Computed values

formula & case & functional & remark & initial-state O 1s binding energy relative to the average for oxygen in the defect-free film [eV] & O 1s binding energy shift in the initial-state approximation, relative to the same atom without the defect [eV] \\
\hline
glassy InGaZnO4 & O atom (bonded to 2 In, 1 Ga and 1 Zn; 2.73 Å from the defect) at interstitial H (charge -1; as H on metal; nearest metals Zn at 1.7 Å, In at 1.8 Å, Zn at 2.8 Å, In at 2.8 Å and Ga at 2.9 Å) & DFT (r2SCAN) & not checked against measurements; a learned potential made the glass; usually not the lowest form at this charge; without the cell's charged background, about 0.2 eV higher per unit of positive charge; with the core hole its sign may differ & 0.15 & -0.33 \\
amorphous In-Zn oxide (In:Zn = 2:1) & O atom (bonded to 2 In and 2 Zn; 3.16 Å from the defect) at an O vacancy (charge +2; the missing O was bonded to 1 In and 3 Zn; nearest metals Zn at 2.0 Å, Zn at 2.0 Å, Zn at 2.3 Å, In at 2.7 Å and In at 3.3 Å) & DFT (r2SCAN) & not checked against measurements; a learned potential made the glass; without the cell's charged background, about 0.2 eV higher per unit of positive charge; with the core hole its sign may differ & 0.14 & -0.10 \\